[PBE+D3(BJ)] InVAs2I2 in Cm, #8: net spin moment = 0.15 μ_B/atom
[PBE+D3(BJ)] ZnSiN2 in P-6m2, #187: mean atomic volume = 11.5 Å3/atom
[GGA-PBE] CrMoNi6 in Pmm2, #25: ΔHf = -0.05 eV/atom
[PET-OMAD-S (machine-learned potential)] A15 Nb3Ir, +2.4% (001) biaxial strain, out-of-plane dimension fixed: energy relative to the unstrained structure = 27.69 meV atom⁻¹, average in-plane stress (tensile positive) = 10.54 GPa